DFT results

| formula | space group | system | method | remark | result |
|---|---|---|---|---|---|
| 3R-GaSe | - | Li_{Se} (site 2 of 2), 1/14 substitution | DFT-r2SCAN | - | net spin magnetic moment per cell 1 μB; largest local spin magnetic moment μ_spin 0.087 μB |
| Zr2CuNaF11 | P-1, no. 2 | v_{F} (q = 0) (site 5 of 6), 30-site supercell | DFT-PBEsol | - | net spin magnetic moment per cell 1 μB; largest local spin magnetic moment μ_spin 0.429 μB |
| MoCoGa | F-43m | Mn substituting for Co, 1 in 8 | DFT-r2SCAN | doubtful: the moment doesn't fit the electron count, so bands are partly filled on this k-mesh | net spin magnetic moment per cell 0.888 μB; largest local spin magnetic moment μ_spin 1.160 μB |
| ZnGaInO4 | R3m, no. 160 | Co_{Ga}, 1/4 substitution | PBEsol+SOC | - | net spin magnetic moment per cell 2.006 μB; largest local spin magnetic moment μ_spin 1.665 μB; largest orbital moment magnitude on any atom 0.123 μB |
| CdZn₂Te₃ | C222₁, #20 | B at the Zn position (site 2 of 2), 1-in-8 replacement | DFT-PBEsol | doubtful: it relaxed to a cell whose proportions differ from the given one's by over 8% | net spin magnetic moment per cell 0.112 μB; largest local spin magnetic moment μ_spin 0.024 μB |
| β-GaS | - | Mn_{Ga}, 1/16 substitution | rVV10 | - | net spin magnetic moment per cell 4 μB; largest local spin magnetic moment μ_spin 3.588 μB |
| ZnAuCsSe2 | C2/m, no. 12 | v_{Cs} (q = 0), 30-site supercell | DFT-HSE06 | doubtful | net spin magnetic moment per cell 0.000 μB; largest local spin magnetic moment μ_spin 0.000 μB |
| GaCr3Mg2S8 | R-3m, no. 166 | Mg_{Cr} (q = 0), 28-site supercell | DFT-PBEsol | not the ground state | net spin magnetic moment per cell 14 μB; largest local spin magnetic moment μ_spin 2.718 μB |